When Ta2Cr2O11 [R-3m] is calculated with r2SCAN+rVV10, the mean Bader atomic volume of chromium is 7.1 Å^3, the mean Bader atomic volume of tantalum is 9.1 Å^3 and the mean Bader atomic volume of oxygen is 15.9 Å^3.
When La2H4Po [R-3m] is calculated with r2SCAN, the mean Bader atomic volume of lanthanum is 21.3 Å^3, the mean Bader atomic volume of hydrogen is 9.8 Å^3 and the mean Bader atomic volume of polonium is 39.2 Å^3.
When MgPt2Sn2 [Pmmn] is calculated with r2SCAN, the mean Bader atomic volume of magnesium is 5.8 Å^3, the mean Bader atomic volume of platinum is 25.9 Å^3 and the mean Bader atomic volume of tin is 20.5 Å^3.
We ran r2SCAN on Ru3ZrHf2 [P-3m1] and found that its mean Bader atomic volume of hafnium is 13.0 Å^3, its mean Bader atomic volume of zirconium is 12.7 Å^3 and its mean Bader atomic volume of ruthenium is 21.1 Å^3.
We ran r2SCAN on TiU2Na3S6 [C2/m] and found that its mean Bader atomic volume of sodium is 9.2 Å^3, its mean Bader atomic volume of uranium is 20.3 Å^3, its mean Bader atomic volume of titanium is 11.5 Å^3 and its mean Bader atomic volume of sulfur is 30.6 Å^3.
We ran r2SCAN on IrBiCa2O6 [R-3] and found that its mean Bader atomic volume of calcium is 12.2 Å^3, its mean Bader atomic volume of bismuth is 17.6 Å^3, its mean Bader atomic volume of iridium is 11.4 Å^3 and its mean Bader atomic volume of oxygen is 13.6 Å^3.
When LaMgZn4 [P6/mmm] is calculated with r2SCAN, the mean Bader atomic volume of lanthanum is 24.6 Å^3, the mean Bader atomic volume of magnesium is 6.4 Å^3 and the mean Bader atomic volume of zinc is 22.0 Å^3.
When C10H6Br2Cl2CuI2N2 [C2/c] is calculated with r2SCAN+rVV10, the mean Bader atomic volume of chlorine is 31.9 Å^3.
We ran r2SCAN on Zr4IrAu [P4/mmm] and found that its mean Bader atomic volume of zirconium is 17.8 Å^3, its mean Bader atomic volume of iridium is 25.1 Å^3 and its mean Bader atomic volume of gold is 25.7 Å^3.
We ran r2SCAN on Au3MgSc2 [P-3m1] and found that its mean Bader atomic volume of scandium is 10.8 Å^3, its mean Bader atomic volume of magnesium is 6.0 Å^3 and its mean Bader atomic volume of gold is 28.3 Å^3.
We ran r2SCAN on Sr2CaZn3 [P4/mmm] and found that its mean Bader atomic volume of strontium is 22.0 Å^3, its mean Bader atomic volume of calcium is 15.7 Å^3 and its mean Bader atomic volume of zinc is 35.4 Å^3.
We ran r2SCAN on WNb2Sc3C6 [C2/m] and found that its mean Bader atomic volume of scandium is 8.9 Å^3, its mean Bader atomic volume of niobium is 10.8 Å^3, its mean Bader atomic volume of tungsten is 11.6 Å^3 and its mean Bader atomic volume of carbon is 13.1 Å^3.
When Sc3As [Pnma] is calculated with r2SCAN, the mean Bader atomic volume of scandium is 18.6 Å^3 and the mean Bader atomic volume of arsenic is 31.1 Å^3.
When NbTaSe4 [P-6m2] is calculated with r2SCAN+rVV10, the mean Bader atomic volume of tantalum is 14.0 Å^3, the mean Bader atomic volume of niobium is 13.8 Å^3 and the mean Bader atomic volume of selenium is 26.5 Å^3.
We ran r2SCAN on MgSc4Ge4 [Pnma] and found that its mean Bader atomic volume of scandium is 12.1 Å^3, its mean Bader atomic volume of magnesium is 6.1 Å^3 and its mean Bader atomic volume of germanium is 29.6 Å^3.
We ran r2SCAN on BeRu2Ta [Fm-3m] and found that its mean Bader atomic volume of tantalum is 12.4 Å^3, its mean Bader atomic volume of ruthenium is 19.3 Å^3 and its mean Bader atomic volume of beryllium is 3.2 Å^3.
When GaIn2Co2 [Immm] is calculated with r2SCAN, the mean Bader atomic volume of cobalt is 14.2 Å^3, the mean Bader atomic volume of indium is 18.6 Å^3 and the mean Bader atomic volume of gallium is 14.9 Å^3.
We ran r2SCAN on Mo2Nb2Hf [Cmcm] and found that its mean Bader atomic volume of hafnium is 14.9 Å^3, its mean Bader atomic volume of niobium is 16.8 Å^3 and its mean Bader atomic volume of molybdenum is 19.8 Å^3.
We ran r2SCAN+rVV10 on PaAgRbTe3 [P2_1/m] and found that its mean Bader atomic volume of rubidium is 29.1 Å^3, its mean Bader atomic volume of silver is 22.1 Å^3, its mean Bader atomic volume of protactinium is 23.2 Å^3 and its mean Bader atomic volume of tellurium is 45.6 Å^3.
We ran r2SCAN on Hf15SiO32 [P1] and found that its mean Bader atomic volume of hafnium is 9.9 Å^3, its mean Bader atomic volume of silicon is 2.9 Å^3 and its mean Bader atomic volume of oxygen is 12.1 Å^3.
When GaPtCa2O6 [P2_1/c] is calculated with r2SCAN, the mean Bader atomic volume of calcium is 11.0 Å^3, the mean Bader atomic volume of platinum is 11.7 Å^3, the mean Bader atomic volume of gallium is 6.8 Å^3 and the mean Bader atomic volume of oxygen is 11.9 Å^3.
We ran r2SCAN on ZnMgNa2F6 [P2_1/c] and found that its mean Bader atomic volume of sodium is 8.1 Å^3, its mean Bader atomic volume of magnesium is 4.4 Å^3, its mean Bader atomic volume of zinc is 8.4 Å^3 and its mean Bader atomic volume of fluorine is 14.1 Å^3.
When AmB4O8 [C2/c] is calculated with r2SCAN, the mean Bader atomic volume of americium is 15.7 Å^3, the mean Bader atomic volume of boron is 1.1 Å^3 and the mean Bader atomic volume of oxygen is 11.4 Å^3.
We ran r2SCAN on InCu6Ge [P-6m2] and found that its mean Bader atomic volume of copper is 12.2 Å^3, its mean Bader atomic volume of indium is 15.9 Å^3 and its mean Bader atomic volume of germanium is 15.9 Å^3.